Computed values

| Compound | Space group | Case | Method | Remark | Formation energy [eV] |
|---|---|---|---|---|---|
| Mo5W2 | I4/mmm | neutral Mo vacancy (V_Mo) (next to 8 W), 35-atom cell, Mo-rich | r2SCAN+SOC | doubtful: it includes the strain energy of another functional's geometry | 3.63 |
| Pd3RhCa4 | P4/mmm | neutral antisite Rh on the Ca sublattice (Rh_Ca), 32-atom cell, from the pure elements | GGA-PBEsol | - | 1.92 |
| Cu2BaP2 | P4/nmm | neutral Ba vacancy (V_Ba), 30-atom cell, from the pure elements | r²SCAN | - | 4.12 |
| Ga2AgSc8 | C2/m | neutral Sc vacancy (V_Sc) (13-fold site), 33-atom cell, from the pure elements | GGA-PBEsol | doubtful: a label or description may not fit the structure that was computed | 0.84 |